Simulation summary

| Crystal | Case | Method | Work function [eV] |
|---|---|---|---|
| Bi<sub>2</sub>PdCa<sub>6</sub> | (10-10)-oriented slab, approximately 7 Å thick, indexed in the ordered unit cell, with Mg on the outermost Ca sites | TM | 3.83 |